Calculated properties

At the GGA-PBEsol level, rock-salt InP (Fm-3m) shows a N(E) within ~0.2 eV of EF of 0.531 states/eV per atom and an average vF of 7.463 10⁵ m/s.

At the LDA level, orthorhombic AgAu4InSn2 (Pmm2) shows a N(E) within ~0.2 eV of EF of 0.310 states/eV per atom.